{"compound": "CaTiO3 in the perovskite structure with 1 Nd and 1 Al substituting for Ca and Ti, respectively, per 8 f.u.", "system": "one SQS supercell relaxed to zero stress, P1 symmetry", "method": "r2SCAN+rVV10", "remark": "not checked against measurements", "average Ca–ligand bond length [angstrom]": 2.477, "length of the shortest bond to any calcium atom [angstrom]": 2.316, "effective number of nearest neighbors around Ca": 7.8, "Δr_max(Ca) from the ideal site [angstrom]": 0.29, "average Nd–ligand bond length [angstrom]": 2.503, "length of the shortest bond to any neodymium atom [angstrom]": 2.358}
{"compound": "Ru(C2H5)Cp(CO)2 adsorbed on Ru(10-15) precovered with 1.8 (Cp) per nm²", "system": "surface cell area 1.69 nm²", "method": "r2SCAN+rVV10//rev-vdW-DF2", "remark": "the same calculation in rev-vdW-DF2 missed its lab check on clean surfaces", "binding energy to the surface (negative if bound) [eV]": -3.55}
{"compound": "cubic yttrium(III) oxide", "system": "Al(Y)–Si(Y) center, charge 0, spin 1/2, on the Y site with 6 O at a mean 2.28 Å and the Y site with 6 O at a mean 2.28 Å, about C1 symmetry, nucleus: O with 4 Y at 2.22 to 2.37 Å, 2.37 Å from the atom with the most spin", "method": "DFT-HSE06", "remark": "this charge is never the stable one", "net p-electron spin within the atom's projector augmented-wave sphere [electrons]": 0.012}
{"compound": "gas-phase exchange reaction between SiHCl3 and Si(CH3)3N(CH3)2 to form SiCl3N(CH3)2 + SiH(CH3)3", "method": "transition-state theory with Eckart tunneling on PBE0-D3(BJ)//ωB97X-D3(BJ)", "remark": "not checked against measurements", "log10 rate constant (cm3 molecule-1 s-1, 100 °C, high-P limit)": -29.7, "log10 rate constant (cm3 molecule-1 s-1, 200 °C, high-P limit)": -27.0, "log10 rate constant (cm3 molecule-1 s-1, 300 °C, high-P limit)": -25.1, "log10 rate constant (cm3 molecule-1 s-1, 400 °C, high-P limit)": -23.8}
{"compound": "baddeleyite (zirconium oxide)", "system": "Cl(O)–N(O) center, charge +3, spin 1/2, on the O site with 3 Zr at a mean 2.09 Å and the O site with 3 Zr at a mean 2.09 Å, about C1 symmetry, nucleus: Zr with 6 O at 2.07 to 2.34 Å and 1 N at 2.26 Å, 2.26 Å from the atom with the most spin", "method": "PBEsol on HSE06 geometries", "remark": "the isotropic part lacks core polarization", "b(⁹¹Zr) (axial hf coupling, A∥ = a + 2b) [MHz]": -0.86}
{"compound": "dissociation of adsorbed SiH2I2 into adsorbed SiH2I and I on the Cl-covered, Si-terminated TaSi2(10-12) surface (9.2 Cl nm⁻²)", "system": "surface cell area 1.53 nm²", "method": "harmonic transition-state theory on r2SCAN+rVV10//rev-vdW-DF2", "remark": "the same calculation in rev-vdW-DF2 missed its lab check on clean surfaces' barriers; the surface itself rearranges; the layer rearranges into a lower form than its reference; it may split as it lands; the layer has a lower arrangement that the search missed; the barrier may be too high, as the path starts above the reactants' lowest state; counts from the reactant's rearranged layer; the top may be too high, as its layer is in a higher form than the reactant's; may include a further rebuilding of the surface; the layer is metastable; DFT didn't follow the whole path", "log10 of the forward rate constant in s⁻¹ at 200 °C": -16.6, "log10 of the forward rate constant in s⁻¹ at 300 °C": -11.7, "log10 of the forward rate constant in s⁻¹ at 400 °C": -8.2}
{"compound": "second transition state in the aqueous oxidation of the Si-Si bond of Si(OH)3-SiH2OH (a cluster model of silicon) by peracetic acid", "system": "3 further explicit waters, etchant at 1 mol/L, multistep oxidation; at this point: Si-O forms, Si-Si breaks and O-O breaks", "method": "ωB97M-V/SMD//B3LYP-D4", "Wiberg index of the scissile Si–Si bond to the leaving group": 0.69, "IAO atomic charge at the Si centre [e]": 1.50, "net atomic charge of the leaving Si from IAO population analysis [e]": 0.85, "Wiberg bond order (WBO) of the forming silicon–oxygen bond": 0.23}
{"compound": "interstitial oxygen near the interface between amorphous ZrO2 and the underlying amorphous Al2O3", "system": "in amorphous Al2O3, 1.5 Å from interface 1, coordinated by 1 Al and 3 Zr in charge state +2 and by 3 Al and 1 Zr in charge state -2", "method": "DFT-r2SCAN", "remark": "one site in one model; the defect moves or rebonds away from this site; its depth differs with its charge; the same calculation in HSE06 missed its lab check", "spacing of the (q/q−1) and (q+1/q) charge transition levels, U_eff = ε(q/q−1) − ε(q+1/q), at q = +1 [eV]": -0.87}